{"formula": "theta-aluminum(III) oxide", "case": "F_{O}–H_{i} complex, charge state 0, 3-fold coordinated O site, C1 symmetry", "xc": "HSE06 at r2SCAN's lattice", "bond length H-Al (the shortest at the defect) [Å]": 1.605, "mean distance from F to 2 Al neighbours (for the defect's F) [Å]": 1.896}